Simulation summary

Rb2NaRhI6 (P-3m1)
functional: PET-MAD-S 1.6 (machine-learned potential)
incompressibility: 9 GPa

PdPbF6 (R-3m)
functional: MS0
ΔE_f: -1.79 eV/atom

CeOHI (R-3m)
functional: r2SCAN+D3(BJ)
density ρ: 6.365 g/cm3
average nearest-neighbor distance: 2.466 Å
a-axis length: 3.882 Å
c lattice constant: 34.07 Å
avg. NN distance at the Ce site (7 neighbors): 2.311 Å

MgSnBr6 (R-3), biaxial ε_∥ = +3%, (0001) plane
functional: SevenNet-0 (machine-learned potential)
average volume per atom: 32.2 A^3/atom

CGe2Pb2Si3 (C2)
functional: TPSS
remark: doubtful: it includes the strain energy of another functional's geometry
ΔE_f: 0.41 eV/atom

MoIr2Al (P4/mmm)
functional: HSE06
incompressibility: 302 GPa

B7N6Sb (R3m)
functional: PET-OMat-S (machine-learned potential)
remark: without LO-TO splitting
highest phonon wavenumber at q = 0 (without LO–TO splitting): 1198 cm^-1

Ag2ZnCl4 (I-42m)
functional: r2SCAN
average volume per atom: 27.5 A^3/atom